Simulation summary

With rev-vdW-DF2, we obtain for the reaction 3 PtSi(s) + Pt(CH3)2(CO)2(g) → 2 Pt2Si(s) + SiO2(s) + 5/2 C(s) + 3/2 CH4(g) (remark: this method missed its lab check, putting depositions too far uphill) an E_elec(products) − E_elec(reactants) of -7.84 eV, a free energy of reaction, ΔG_r, at 200 °C and a partial pressure of 1 bar for each gas of -7.34 eV, a free energy of reaction, ΔG_r, at 300 °C and a partial pressure of 1 bar for each gas of -7.24 eV and a free energy of reaction, ΔG_r, at 400 °C and a partial pressure of 1 bar for each gas of -7.14 eV.
Calculations on the overall reaction TiI4(g) + (4/3) Si3H8(g) = TiSi2(s) + 2 SiI2(g) + (16/3) H2(g) with rev-vdW-DF2 (remark: this method missed its lab check, putting depositions too far uphill) yield an E_elec(products) − E_elec(reactants) of 2.02 eV, a free energy of reaction, ΔG_r, at 200 °C and a partial pressure of 1 bar for each gas of -0.93 eV, a free energy of reaction, ΔG_r, at 300 °C and a partial pressure of 1 bar for each gas of -1.48 eV and a free energy of reaction, ΔG_r, at 400 °C and a partial pressure of 1 bar for each gas of -2.03 eV.